Relaxed structures from a DFT study of Rh on Ga's site in GaAlSb2 (P-4m2)

They can include metastable forms and reference structures, such as a clean host or a free molecule. Learned potentials proposed many of the starting structures, and made any amorphous part.

A periodic cell (Al24Ga23RhSb48), relaxed in r2SCAN+rVV10:
96
Lattice="8.6766 0 -12.2576 4.3383 13.0149 -6.1288 8.6766 4.3383 12.2576" pbc="T T T"
Sb 10.876 8.718 -13.833
Sb 10.854 13.015 -13.794
Sb 15.214 13.02 -13.79
Ga 8.702 8.674 -12.281
Ga 13.035 8.684 -12.291
Ga 13.034 13.012 -12.283
Sb 8.66 1.973 -10.888
Sb 8.688 6.466 -10.767
Sb 13.028 6.516 -10.756
Sb 13.046 10.841 -10.757
Sb 8.695 10.845 -10.732
Sb 17.379 15.207 -10.716
Al 10.826 2.109 -9.289
Al 6.527 6.498 -9.205
Al 10.855 6.496 -9.222
Al 10.883 10.833 -9.213
Al 15.202 10.839 -9.189
Al 15.189 15.181 -9.205
Al 6.545 10.882 -9.145
Sb 6.534 4.307 -7.694
Sb 10.842 4.296 -7.725
Sb 6.543 8.673 -7.668
Sb 10.87 8.662 -7.667
Sb 10.98 13.012 -7.691
Sb 15.24 13.015 -7.659
Sb 15.202 8.674 -7.635
Sb 6.664 12.991 -7.48
Ga 8.701 4.328 -6.166
Ga 13.002 4.321 -6.163
Ga 4.37 8.743 -6.15
Ga 4.348 0.002 -6.133
Ga 4.358 4.338 -6.146
Ga 8.705 8.684 -6.142
Ga 13.029 8.67 -6.123
Ga 8.885 13.008 -6.123
Ga 13.095 13.025 -6.125
Ga 17.383 13.023 -6.117
Sb 4.373 11.046 -4.756
Sb 4.338 2.166 -4.592
Sb 8.696 2.167 -4.635
Sb 4.357 6.542 -4.632
Sb 8.687 6.503 -4.642
Sb 13.014 6.481 -4.617
Sb 8.742 10.845 -4.603
Sb 13.034 10.851 -4.61
Sb 17.355 10.857 -4.584
Sb 13.023 15.193 -4.601
Sb 17.33 15.194 -4.597
Al 19.562 15.239 -3.15
Al 6.533 2.176 -3.084
Al 2.189 6.517 -3.075
Al 6.522 6.515 -3.089
Al 10.84 6.512 -3.082
Al 6.52 10.897 -3.14
Al 2.184 2.117 -2.995
Al 15.158 6.466 -3.015
Al 10.886 10.849 -3.039
Al 15.182 10.861 -3.048
Al 15.178 15.188 -3.038
Sb 10.738 4.341 -1.554
Sb 6.51 8.71 -1.584
Sb 2.169 4.339 -1.533
Sb 6.475 4.346 -1.542
Sb 10.855 8.672 -1.522
Sb 15.157 8.676 -1.53
Sb 10.868 13.027 -1.501
Sb 15.172 13.022 -1.491
Sb 15.049 4.368 -1.329
Ga 4.327 4.334 -0.001
Ga 8.616 4.347 0.001
Ga 12.825 4.351 0.023
Ga 17.338 8.608 -0.037
Ga 8.67 8.698 -0.028
Ga 13.007 8.676 0.021
Ga 8.698 13.031 0.016
Ga 13.014 13.044 0.06
Sb 4.38 2.162 1.518
Sb 8.663 6.527 1.509
Sb 12.968 6.511 1.546
Sb 8.689 10.85 1.523
Sb 13.016 10.848 1.543
Sb 13.024 15.218 1.595
Al 15.198 6.466 2.996
Al 6.527 2.18 3.084
Al 6.509 6.517 3.064
Al 10.813 6.528 3.088
Al 10.847 10.851 3.083
Al 10.85 15.252 3.145
Sb 10.837 4.349 4.622
Sb 6.524 4.351 4.615
Sb 10.831 8.687 4.638
Sb 10.864 13.033 4.612
Ga 8.678 4.345 6.165
Ga 8.675 8.664 6.184
Sb 8.677 6.488 7.722
Rh 8.69 4.341 11.983

A periodic cell (Al24Ga23RhSb48, charge -2, atomic moments summing to 1.3 μB), relaxed in r2SCAN+rVV10:
96
Lattice="8.6766 0 -12.2576 4.3383 13.0149 -6.1288 8.6766 4.3383 12.2576" pbc="T T T"
Al 10.907 10.846 -15.379
Sb 10.852 8.686 -13.801
Sb 10.843 13.009 -13.813
Sb 15.178 13.008 -13.819
Ga 8.695 8.671 -12.259
Ga 13.021 8.667 -12.271
Ga 8.698 13.014 -12.26
Ga 13.012 13.011 -12.29
Ga 8.661 4.265 -12.194
Sb 8.667 1.996 -10.845
Sb 8.672 6.497 -10.74
Sb 13.011 6.502 -10.734
Sb 8.68 10.84 -10.741
Sb 13.03 10.841 -10.748
Sb 17.357 15.172 -10.737
Al 10.783 2.16 -9.253
Al 6.559 2.163 -9.244
Al 6.519 6.523 -9.177
Al 10.836 6.509 -9.192
Al 10.859 10.85 -9.21
Al 15.192 10.841 -9.188
Al 6.542 10.899 -9.146
Sb 6.512 4.328 -7.675
Sb 10.849 4.322 -7.675
Sb 10.84 8.686 -7.658
Sb 10.938 13.015 -7.663
Sb 6.495 8.695 -7.645
Sb 15.188 8.672 -7.635
Sb 6.582 13.013 -7.557
Sb 15.235 13.017 -7.65
Ga 8.773 13.02 -6.157
Ga 4.356 4.34 -6.132
Ga 8.681 4.344 -6.149
Ga 12.997 4.337 -6.12
Ga 4.351 8.747 -6.064
Ga 8.667 8.699 -6.13
Ga 13.002 8.677 -6.127
Ga 13.077 13.017 -6.125
Ga 17.392 13.027 -6.113
Sb 4.34 11.017 -4.72
Sb 4.335 2.173 -4.611
Sb 8.681 2.166 -4.628
Sb 4.332 6.513 -4.613
Sb 8.665 6.514 -4.618
Sb 13.01 6.514 -4.6
Sb 13.022 10.847 -4.597
Sb 8.686 10.864 -4.598
Sb 17.351 10.851 -4.584
Sb 13.014 15.183 -4.591
Sb 17.35 15.199 -4.593
Al 6.514 2.165 -3.081
Al 10.842 2.168 -3.076
Al 6.495 6.505 -3.066
Al 10.828 6.507 -3.07
Al 6.453 10.844 -3.125
Al 10.846 10.841 -3.054
Al 2.197 2.114 -3.014
Al 2.177 6.491 -3.048
Al 15.151 6.457 -3.008
Al 15.181 10.837 -3.034
Al 15.189 15.181 -3.046
Sb 2.131 4.321 -1.515
Sb 6.462 4.33 -1.528
Sb 10.758 4.336 -1.533
Sb 6.513 8.688 -1.541
Sb 10.849 8.67 -1.511
Sb 15.186 8.663 -1.506
Sb 10.847 13.015 -1.506
Sb 15.173 13.015 -1.495
Sb 15.109 4.338 -1.424
Ga 4.297 4.32 0.001
Ga 8.616 4.33 -0.001
Ga 12.92 4.34 -0.024
Ga 8.67 8.668 0.004
Ga 13.018 8.665 0.02
Ga 8.648 13.011 -0.014
Ga 13.006 13.036 0.048
Sb 4.339 2.155 1.533
Sb 8.673 6.499 1.535
Sb 13.003 6.492 1.54
Sb 8.684 10.844 1.525
Sb 13.014 10.843 1.546
Sb 13.014 15.201 1.588
Al 6.499 2.174 3.08
Al 6.501 6.503 3.075
Al 10.844 6.51 3.084
Al 10.843 10.856 3.091
Al 10.817 15.236 3.119
Sb 6.51 4.341 4.63
Sb 10.843 4.338 4.627
Sb 10.833 8.678 4.63
Sb 10.877 13.03 4.62
Ga 8.677 4.338 6.168
Ga 8.673 8.657 6.177
Sb 8.671 6.489 7.716
Rh 8.677 4.338 12.046

A periodic cell (Al24Ga23RhSb48, charge -1, atomic moments summing to 0.7 μB), relaxed in r2SCAN+rVV10:
96
Lattice="8.6766 0 -12.2576 4.3383 13.0149 -6.1288 8.6766 4.3383 12.2576" pbc="T T T"
Sb 10.852 8.703 -13.818
Sb 10.848 13.002 -13.823
Sb 15.181 13.01 -13.827
Ga 8.694 8.696 -12.262
Ga 13.018 8.678 -12.286
Ga 8.691 13.011 -12.273
Ga 13.016 13.004 -12.296
Ga 8.666 4.325 -12.234
Sb 8.667 2.028 -10.936
Sb 13.011 6.508 -10.752
Sb 13.029 10.838 -10.754
Sb 8.679 6.519 -10.743
Sb 8.669 10.858 -10.716
Sb 17.359 15.183 -10.725
Al 10.788 2.137 -9.293
Al 6.517 6.504 -9.19
Al 10.846 6.51 -9.201
Al 10.865 10.841 -9.206
Al 15.188 10.835 -9.189
Al 6.52 10.895 -9.112
Sb 6.512 4.299 -7.696
Sb 10.837 4.304 -7.707
Sb 6.508 8.67 -7.65
Sb 10.858 8.675 -7.651
Sb 10.964 13.014 -7.677
Sb 15.23 13.011 -7.657
Sb 15.19 8.669 -7.63
Sb 6.633 13.025 -7.482
Ga 8.679 4.332 -6.163
Ga 4.347 4.309 -6.139
Ga 12.992 4.322 -6.143
Ga 4.347 8.688 -6.107
Ga 8.682 8.685 -6.134
Ga 13.017 8.667 -6.11
Ga 8.849 13.014 -6.123
Ga 13.087 13.017 -6.118
Ga 17.379 13.016 -6.118
Sb 4.33 10.987 -4.794
Sb 4.325 2.149 -4.599
Sb 8.673 2.158 -4.64
Sb 4.34 6.49 -4.625
Sb 8.67 6.499 -4.631
Sb 13.011 6.483 -4.598
Sb 8.708 10.847 -4.597
Sb 13.024 10.844 -4.596
Sb 17.345 10.849 -4.581
Sb 13.012 15.181 -4.591
Sb 17.321 15.18 -4.589
Al 6.455 10.869 -3.166
Al 19.571 15.198 -3.157
Al 6.513 2.172 -3.081
Al 10.83 2.161 -3.08
Al 2.179 6.504 -3.065
Al 6.501 6.507 -3.078
Al 10.826 6.507 -3.075
Al 2.184 2.117 -2.986
Al 15.15 6.455 -2.981
Al 10.861 10.841 -3.041
Al 15.177 10.846 -3.035
Al 15.17 15.179 -3.032
Sb 6.495 8.704 -1.578
Sb 2.144 4.342 -1.525
Sb 6.459 4.338 -1.533
Sb 10.728 4.333 -1.547
Sb 10.845 8.665 -1.514
Sb 15.17 8.674 -1.507
Sb 10.853 13.017 -1.5
Sb 15.167 13.015 -1.486
Sb 15.038 4.346 -1.343
Ga 4.303 4.325 -0.002
Ga 8.603 4.333 0.007
Ga 12.827 4.337 0.022
Ga 8.651 8.677 -0.024
Ga 13.007 8.669 0.023
Ga 8.658 13.016 -0.008
Ga 13.005 13.04 0.061
Sb 4.36 2.161 1.531
Sb 8.655 6.51 1.518
Sb 12.974 6.498 1.545
Sb 8.671 10.836 1.513
Sb 13.006 10.839 1.548
Sb 13.006 15.206 1.604
Al 15.229 6.47 2.974
Al 6.509 2.177 3.089
Al 6.494 6.51 3.069
Al 10.813 6.517 3.086
Al 10.828 10.837 3.081
Al 10.82 15.236 3.153
Sb 6.513 4.346 4.624
Sb 10.828 4.342 4.625
Sb 10.819 8.672 4.638
Sb 10.861 13.008 4.612
Ga 8.669 4.34 6.176
Ga 8.664 8.651 6.193
Sb 8.666 6.479 7.737
Rh 8.667 4.338 11.993

A periodic cell (Al24Ga23RhSb48, charge +1, atomic moments summing to 0.6 μB), relaxed in r2SCAN+rVV10:
96
Lattice="8.6766 0 -12.2576 4.3383 13.0149 -6.1288 8.6766 4.3383 12.2576" pbc="T T T"
Sb 10.846 8.678 -13.785
Sb 10.84 13.015 -13.765
Sb 15.18 13.026 -13.762
Ga 8.679 4.302 -12.262
Ga 13.003 8.678 -12.251
Ga 13.01 13.015 -12.243
Sb 8.631 2.099 -10.735
Sb 8.673 6.488 -10.731
Sb 13.009 6.502 -10.738
Sb 8.673 10.838 -10.736
Sb 13.002 10.843 -10.729
Sb 17.359 15.197 -10.723
Al 10.835 2.162 -9.189
Al 10.844 6.511 -9.191
Al 10.835 10.843 -9.185
Al 15.172 10.844 -9.194
Al 15.187 15.183 -9.185
Sb 10.834 4.339 -7.652
Sb 6.507 8.68 -7.654
Sb 15.18 8.673 -7.655
Sb 6.406 13 -7.662
Sb 10.797 13.016 -7.656
Sb 15.159 13.01 -7.654
Sb 6.511 4.353 -7.638
Sb 10.849 8.672 -7.642
Ga 8.676 4.337 -6.112
Ga 13.022 4.333 -6.136
Ga 8.677 8.671 -6.126
Ga 13.022 8.669 -6.118
Ga 8.616 13.011 -6.129
Ga 12.981 13.009 -6.134
Ga 17.333 13.01 -6.134
Sb 4.302 10.951 -4.652
Sb 4.331 2.175 -4.609
Sb 8.674 2.166 -4.595
Sb 4.334 6.54 -4.611
Sb 8.683 6.506 -4.598
Sb 13.027 6.487 -4.595
Sb 8.656 10.843 -4.611
Sb 13.007 10.84 -4.609
Sb 17.347 10.838 -4.615
Sb 13.003 15.18 -4.62
Sb 17.345 15.179 -4.614
Al 6.496 2.175 -3.063
Al 6.504 6.518 -3.07
Al 10.855 6.508 -3.059
Al 15.216 6.507 -3.061
Al 10.836 10.844 -3.071
Al 15.181 10.844 -3.073
Al 19.514 10.847 -3.072
Al 6.489 10.88 -3.074
Al 15.171 15.18 -3.072
Al 19.503 15.197 -3.061
Sb 2.173 4.333 -1.528
Sb 6.517 4.346 -1.53
Sb 10.882 4.338 -1.522
Sb 15.303 4.335 -1.47
Sb 6.476 8.692 -1.541
Sb 10.839 8.68 -1.527
Sb 15.183 8.674 -1.524
Sb 10.835 13.015 -1.537
Sb 15.182 13.011 -1.529
Rh 0.03 0.035 0.009
Ga 4.345 4.338 -0.005
Ga 8.694 4.342 -0.005
Ga 13.064 4.341 0.01
Ga 8.658 8.688 -0.023
Ga 13.012 8.674 -0.006
Ga 8.689 13.018 0.013
Ga 13.007 13.003 -0.019
Ga 17.351 12.998 -0.01
Sb 4.314 2.165 1.512
Sb 8.666 6.514 1.504
Sb 13.012 6.51 1.521
Sb 8.663 10.839 1.519
Sb 13.009 10.843 1.513
Sb 13.011 15.174 1.496
Al 10.839 10.839 3.05
Al 15.17 15.162 3.037
Al 6.494 2.168 3.052
Al 6.504 6.512 3.055
Al 10.833 6.507 3.05
Al 15.154 6.507 3.094
Al 15.173 10.842 3.057
Al 10.873 15.178 3.066
Sb 6.504 4.337 4.589
Sb 10.841 4.336 4.592
Sb 10.846 8.674 4.593
Sb 10.827 13.011 4.598
Ga 8.672 4.334 6.113
Ga 13.002 4.336 6.129
Ga 8.678 8.679 6.112
Ga 13.006 8.688 6.122
Ga 13.005 13.049 6.104
Sb 8.677 6.504 7.629
Al 10.83 6.51 9.179

A periodic cell (Al12Ga11RhSb24), relaxed in r2SCAN+rVV10:
48
Lattice="-4.3383 -8.6766 -6.1288 4.3383 -8.6766 6.1288 -8.6766 4.3383 6.1288" pbc="T T T"
Al -6.47 -6.536 -3.053
Al -2.107 -10.883 -2.977
Sb -2.153 -13.094 -1.506
Sb -6.505 -8.689 -1.501
Sb -2.143 -8.695 -1.479
Sb -6.574 -4.356 -1.507
Sb -2.194 -4.285 -1.505
Ga -4.337 -8.692 0.026
Ga -8.82 -4.36 -0.006
Ga -4.377 -4.334 0.012
Ga -0.01 -4.213 0.01
Sb -4.365 -10.881 1.544
Sb -0.026 -10.932 1.475
Sb -8.678 -6.52 1.531
Sb -4.335 -6.516 1.53
Sb -0.032 -6.462 1.469
Sb -8.661 -2.189 1.525
Sb -4.297 -2.158 1.524
Sb 0.108 -15.359 1.591
Sb 0.114 -2.033 1.585
Al -6.561 -10.889 3.068
Al -2.172 -10.885 3.056
Al -6.506 -6.523 3.061
Al -2.159 -6.518 3.06
Al -10.777 -2.159 3.149
Al -6.482 -2.172 3.05
Al -2.118 -2.162 3.068
Sb 2.251 -8.681 4.449
Sb -6.5 -8.711 4.586
Sb -2.108 -8.705 4.581
Sb -2.136 -4.351 4.595
Sb -6.499 -4.348 4.591
Sb -6.529 0.002 4.594
Sb -6.771 -13.031 4.698
Ga -8.651 -8.841 6.136
Ga -4.299 -8.724 6.086
Ga 0.104 -8.678 6.103
Ga -8.656 -4.354 6.139
Ga -4.323 -4.351 6.107
Ga 0.019 -4.37 6.147
Ga -4.353 0.005 6.118
Rh 4.148 -8.695 6.164
Sb -4.336 -6.544 7.599
Sb -4.352 -2.178 7.614
Sb 0.012 -6.523 7.682
Al -6.532 -6.544 9.101
Al -6.546 -2.156 9.103
Al -2.207 -6.503 9.193

A periodic cell (Al24Ga23RhSb48), relaxed in r2SCAN+rVV10:
96
Lattice="8.6766 0 -12.2576 4.3383 13.0149 -6.1288 8.6766 4.3383 12.2576" pbc="T T T"
Sb 10.855 8.718 -13.807
Sb 10.833 13.033 -13.764
Sb 15.162 13.014 -13.787
Ga 13.007 8.69 -12.261
Ga 8.703 4.291 -12.196
Ga 13.005 13.019 -12.244
Sb 17.289 15.148 -10.81
Sb 8.684 6.516 -10.73
Sb 13.017 6.517 -10.742
Sb 8.638 10.86 -10.706
Sb 12.992 10.851 -10.724
Sb 8.824 2.13 -10.615
Al 6.553 2.175 -9.191
Al 10.851 6.534 -9.189
Al 15.173 10.844 -9.198
Al 10.821 10.861 -9.176
Al 15.172 15.178 -9.199
Al 10.925 2.25 -9.064
Sb 6.483 8.68 -7.655
Sb 15.179 8.672 -7.663
Sb 15.148 13.01 -7.656
Sb 6.502 4.345 -7.635
Sb 10.863 4.419 -7.58
Sb 10.835 8.691 -7.637
Sb 10.766 13.024 -7.628
Sb 6.275 12.998 -7.542
Ga 8.663 4.353 -6.1
Ga 13.039 4.368 -6.1
Ga 8.65 8.683 -6.129
Ga 13.019 8.665 -6.122
Ga 8.549 13.03 -6.118
Ga 12.971 13.007 -6.128
Ga 17.334 12.999 -6.149
Sb 4.323 11.063 -4.752
Sb 4.296 2.171 -4.564
Sb 8.651 2.173 -4.592
Sb 8.663 6.524 -4.588
Sb 13.042 6.513 -4.564
Sb 4.326 6.569 -4.616
Sb 13.018 10.834 -4.606
Sb 17.359 10.828 -4.624
Sb 8.656 10.853 -4.608
Sb 13.015 15.186 -4.618
Sb 17.354 15.172 -4.631
Al 6.488 6.531 -3.06
Al 10.847 6.51 -3.064
Al 10.839 10.839 -3.08
Al 15.201 10.791 -3.071
Al 6.452 10.895 -3.123
Al 19.516 10.859 -3.063
Al 10.852 15.179 -3.071
Al 15.189 15.169 -3.084
Al 19.529 15.244 -3.105
Al 6.483 2.172 -3.047
Al 15.225 6.454 -3.04
Sb 15.268 4.15 -1.65
Sb 6.477 8.721 -1.553
Sb 15.202 12.985 -1.559
Sb 2.165 4.348 -1.511
Sb 10.887 4.335 -1.535
Sb 6.515 4.353 -1.523
Sb 15.225 8.627 -1.5
Sb 10.851 8.679 -1.528
Sb 10.845 13.002 -1.539
Ga 13.112 4.305 -0.054
Ga 4.344 4.339 0.006
Ga 8.705 4.341 -0.015
Rh 17.166 4.535 -0.002
Ga 8.664 8.691 -0.031
Ga 13.033 8.658 -0.011
Ga 8.658 12.97 -0.037
Ga 13.035 12.985 -0.043
Ga 17.351 13.036 -0.008
Sb 4.331 2.179 1.54
Sb 8.69 6.516 1.498
Sb 13.077 6.472 1.489
Sb 8.672 10.832 1.521
Sb 13.024 10.831 1.505
Sb 13.006 15.151 1.47
Al 10.786 15.061 2.925
Al 6.52 6.509 3.046
Al 10.886 6.48 3.02
Al 10.855 10.807 3.047
Al 15.181 10.848 3.066
Al 15.117 15.204 3.088
Sb 6.502 4.341 4.59
Sb 10.849 4.325 4.585
Sb 10.86 8.64 4.584
Sb 10.822 12.976 4.574
Ga 8.675 4.327 6.104
Ga 12.995 4.349 6.146
Ga 8.683 8.668 6.099
Ga 12.978 13.115 6.116
Ga 12.996 8.696 6.152
Sb 8.672 6.501 7.623
Al 10.78 6.496 9.236

A periodic cell (Al24Ga23RhSb48, charge -2, atomic moments summing to 1.3 μB), relaxed in r2SCAN+rVV10:
96
Lattice="8.6766 0 -12.2576 4.3383 13.0149 -6.1288 8.6766 4.3383 12.2576" pbc="T T T"
Al 10.906 10.841 -15.366
Sb 10.865 8.67 -13.807
Sb 10.854 13.012 -13.807
Sb 15.176 13.015 -13.807
Ga 8.71 8.67 -12.282
Ga 13.021 8.667 -12.263
Ga 8.705 13.017 -12.266
Ga 13.016 13.018 -12.274
Ga 8.666 4.292 -12.186
Sb 8.717 10.829 -10.776
Sb 8.597 2.142 -10.676
Sb 8.68 6.522 -10.741
Sb 13.011 6.499 -10.734
Sb 13.028 10.844 -10.742
Sb 17.375 15.177 -10.729
Al 10.789 2.186 -9.208
Al 6.52 6.523 -9.184
Al 10.839 6.515 -9.187
Al 6.56 10.822 -9.243
Al 15.194 10.847 -9.195
Al 10.859 10.852 -9.2
Al 6.488 2.221 -9.145
Sb 6.486 8.687 -7.651
Sb 6.461 12.928 -7.702
Sb 10.857 13.016 -7.65
Sb 15.209 13.019 -7.651
Sb 10.863 4.345 -7.644
Sb 6.487 4.379 -7.614
Sb 10.841 8.687 -7.648
Sb 15.186 8.675 -7.649
Ga 8.623 13.004 -6.199
Ga 13.018 4.345 -6.109
Ga 4.334 4.359 -6.098
Ga 8.684 4.354 -6.131
Ga 8.655 8.694 -6.132
Ga 13.012 8.669 -6.122
Ga 4.343 8.752 -6.06
Ga 13.031 13.015 -6.14
Ga 17.385 13.028 -6.127
Sb 4.331 11.017 -4.711
Sb 4.339 2.17 -4.61
Sb 8.687 2.174 -4.612
Sb 4.327 6.525 -4.593
Sb 8.672 6.519 -4.601
Sb 13.037 6.511 -4.579
Sb 13.019 10.847 -4.605
Sb 17.36 10.846 -4.605
Sb 8.656 10.864 -4.612
Sb 13.014 15.183 -4.604
Sb 17.372 15.204 -4.611
Al 6.513 2.163 -3.075
Al 10.857 2.177 -3.07
Al 6.498 6.505 -3.056
Al 10.846 6.507 -3.063
Al 6.442 10.848 -3.112
Al 10.829 10.844 -3.08
Al 15.19 10.829 -3.058
Al 15.2 15.182 -3.074
Al 2.181 2.104 -3.048
Al 15.199 6.447 -3.012
Al 2.171 6.474 -3.045
Sb 2.136 4.296 -1.514
Sb 6.499 4.329 -1.52
Sb 10.861 4.34 -1.517
Sb 6.511 8.69 -1.534
Sb 10.855 8.68 -1.522
Sb 15.206 8.66 -1.516
Sb 10.844 13.011 -1.531
Sb 15.193 13.011 -1.529
Sb 15.362 4.323 -1.429
Ga 13.101 4.34 -0.064
Rh 0.128 0.137 0.006
Ga 4.313 4.319 -0.004
Ga 8.681 4.335 -0.01
Ga 8.678 8.673 -0.005
Ga 13.032 8.667 0.003
Ga 8.66 13.017 -0.016
Ga 13.019 13.017 -0.004
Sb 4.3 2.142 1.51
Sb 8.68 6.503 1.527
Sb 13.027 6.49 1.518
Sb 8.688 10.847 1.519
Sb 13.023 10.844 1.523
Sb 13.021 15.174 1.528
Al 6.479 2.163 3.044
Al 6.505 6.501 3.066
Al 10.862 6.504 3.059
Al 10.855 10.853 3.074
Al 10.858 15.23 3.1
Sb 6.508 4.328 4.607
Sb 10.857 4.335 4.607
Sb 10.851 8.674 4.608
Sb 10.878 13.024 4.608
Ga 8.684 4.332 6.136
Ga 8.682 8.665 6.139
Sb 8.678 6.5 7.666

A periodic cell (Al24Ga23RhSb48, charge -1, atomic moments summing to 0.6 μB), relaxed in r2SCAN+rVV10:
96
Lattice="8.6766 0 -12.2576 4.3383 13.0149 -6.1288 8.6766 4.3383 12.2576" pbc="T T T"
Al 10.935 10.888 -15.371
Al 10.846 6.504 -15.313
Sb 10.865 8.707 -13.81
Sb 10.844 13.026 -13.783
Sb 15.192 13.013 -13.784
Ga 8.693 8.694 -12.268
Ga 13.018 13.011 -12.269
Ga 8.651 4.255 -12.213
Ga 13.006 8.668 -12.243
Sb 8.666 1.983 -10.837
Sb 8.672 6.489 -10.767
Sb 13 6.488 -10.736
Sb 8.652 10.859 -10.736
Sb 13.009 10.853 -10.733
Sb 17.347 15.19 -10.743
Al 6.548 2.162 -9.224
Al 10.782 2.151 -9.232
Al 6.519 6.505 -9.194
Al 10.825 6.499 -9.2
Al 10.823 10.872 -9.207
Al 15.189 10.864 -9.202
Sb 6.495 4.32 -7.66
Sb 10.81 4.317 -7.672
Sb 6.491 8.672 -7.654
Sb 10.811 8.697 -7.69
Sb 15.186 8.689 -7.676
Sb 10.778 13.011 -7.623
Sb 15.173 13.026 -7.644
Sb 6.277 12.967 -7.546
Ga 12.984 4.337 -6.151
Ga 12.984 8.721 -6.191
Ga 4.332 0.01 -6.12
Ga 4.327 4.326 -6.103
Ga 8.656 4.327 -6.128
Ga 4.361 8.734 -6.065
Ga 8.659 8.674 -6.135
Ga 8.545 12.985 -6.137
Ga 12.983 13.024 -6.131
Ga 17.372 13.042 -6.141
Rh 21.502 17.197 -6.149
Sb 12.944 6.558 -4.691
Sb 4.277 2.156 -4.563
Sb 8.651 2.159 -4.599
Sb 4.333 6.512 -4.601
Sb 8.655 6.506 -4.609
Sb 8.686 10.834 -4.593
Sb 4.524 10.909 -4.562
Sb 13.028 10.855 -4.615
Sb 17.369 10.864 -4.626
Sb 13.034 15.199 -4.611
Sb 17.42 15.237 -4.647
Al 15.105 6.594 -3.186
Al 6.474 2.149 -3.054
Al 10.834 2.167 -3.075
Al 6.498 6.494 -3.051
Al 10.829 6.517 -3.08
Al 10.863 10.835 -3.071
Al 15.206 10.859 -3.076
Al 15.237 15.213 -3.104
Al 6.584 10.775 -2.963
Sb 15.232 4.476 -1.667
Sb 15.211 13.044 -1.556
Sb 2.13 4.331 -1.519
Sb 6.5 4.324 -1.52
Sb 10.865 4.346 -1.543
Sb 10.848 8.675 -1.517
Sb 15.192 8.689 -1.545
Sb 10.858 13.013 -1.541
Sb 6.537 8.622 -1.447
Ga 13.099 4.378 -0.084
Ga 4.314 4.309 -0.008
Ga 8.693 4.341 -0.017
Ga 13.032 8.681 -0.015
Ga 8.686 13.025 -0.013
Ga 13.039 13.026 -0.028
Ga 8.709 8.664 0.052
Sb 4.315 2.147 1.524
Sb 8.7 6.489 1.546
Sb 13.041 6.511 1.503
Sb 8.698 10.869 1.534
Sb 13.034 10.861 1.505
Sb 13.01 15.188 1.499
Al 6.504 2.165 3.042
Al 6.503 6.503 3.055
Al 10.882 6.512 3.059
Al 10.878 10.899 3.072
Al 10.845 15.24 3.051
Al 15.151 15.195 3.08
Sb 6.489 4.334 4.593
Sb 10.854 4.349 4.597
Sb 10.866 8.701 4.582
Sb 10.881 13.076 4.617
Ga 8.669 4.342 6.107
Ga 8.693 8.695 6.096
Sb 8.656 6.53 7.614
Al 10.756 6.459 9.252

A periodic cell (Al24Ga23RhSb48, charge +1, atomic moments summing to 0.6 μB), relaxed in r2SCAN+rVV10:
96
Lattice="8.6766 0 -12.2576 4.3383 13.0149 -6.1288 8.6766 4.3383 12.2576" pbc="T T T"
Sb 10.87 8.696 -13.821
Sb 10.858 13.028 -13.793
Sb 15.188 13.022 -13.79
Ga 13.017 8.684 -12.275
Ga 13.024 13.015 -12.264
Sb 8.594 2.162 -10.813
Sb 8.675 6.526 -10.758
Sb 13.01 6.514 -10.756
Sb 8.696 10.85 -10.757
Sb 13.022 10.849 -10.744
Sb 17.377 15.205 -10.717
Al 10.796 2.139 -9.248
Al 10.842 6.495 -9.217
Al 10.856 10.83 -9.202
Al 15.186 10.84 -9.198
Al 15.194 15.179 -9.199
Sb 10.823 4.319 -7.687
Sb 6.52 8.651 -7.662
Sb 10.853 8.658 -7.659
Sb 15.18 8.674 -7.656
Sb 10.822 13.009 -7.671
Sb 15.172 13.012 -7.659
Sb 6.493 4.332 -7.642
Sb 6.428 12.944 -7.634
Ga 12.999 4.322 -6.156
Ga 8.677 4.331 -6.143
Ga 8.688 8.668 -6.141
Ga 13.024 8.667 -6.125
Ga 8.653 13.006 -6.125
Ga 12.996 13.016 -6.141
Ga 17.344 13.014 -6.139
Sb 4.357 10.886 -4.723
Sb 4.313 2.145 -4.588
Sb 8.679 2.172 -4.61
Sb 4.336 6.492 -4.601
Sb 8.68 6.502 -4.618
Sb 13.017 6.484 -4.603
Sb 8.689 10.84 -4.615
Sb 13.008 10.852 -4.619
Sb 17.344 10.854 -4.604
Sb 13.004 15.187 -4.614
Sb 17.347 15.182 -4.61
Al 6.503 2.165 -3.074
Al 6.513 6.496 -3.077
Al 10.846 6.502 -3.072
Al 10.853 10.849 -3.066
Al 19.515 10.847 -3.074
Al 6.515 10.868 -3.097
Al 15.169 10.867 -3.077
Al 15.17 15.191 -3.071
Al 19.533 15.227 -3.112
Al 15.195 6.509 -3.046
Sb 6.492 8.685 -1.559
Sb 2.161 4.33 -1.522
Sb 6.52 4.333 -1.529
Sb 10.875 4.337 -1.532
Sb 10.834 8.678 -1.538
Sb 15.153 8.697 -1.538
Sb 10.842 13.02 -1.528
Sb 15.171 13.027 -1.526
Sb 15.306 4.347 -1.425
Rh 0.05 0.031 0.038
Ga 4.344 4.337 -0.014
Ga 8.698 4.34 -0.003
Ga 13.043 4.345 0.023
Ga 8.664 8.693 -0.028
Ga 12.99 8.682 -0.005
Ga 17.324 8.716 -0.037
Ga 8.69 13.025 0.005
Ga 13.006 13.014 0.002
Ga 17.357 13.039 -0.041
Sb 4.31 2.169 1.508
Sb 8.656 6.525 1.503
Sb 12.982 6.521 1.527
Sb 13.009 10.849 1.523
Sb 8.676 10.853 1.514
Sb 13.021 15.186 1.518
Al 6.493 2.164 3.05
Al 15.197 15.143 3.036
Al 6.496 6.508 3.053
Al 10.81 6.521 3.063
Al 15.141 6.522 3.065
Al 10.84 10.843 3.06
Al 15.184 10.83 3.052
Al 10.885 15.196 3.095
Sb 6.495 4.336 4.588
Sb 10.833 4.347 4.595
Sb 10.831 8.682 4.613
Sb 10.843 13.012 4.607
Ga 8.664 4.331 6.118
Ga 13.006 4.34 6.11
Ga 8.662 8.684 6.133
Ga 12.987 8.663 6.14
Ga 13.02 12.993 6.11
Sb 8.66 6.505 7.641
Al 10.794 6.49 9.215
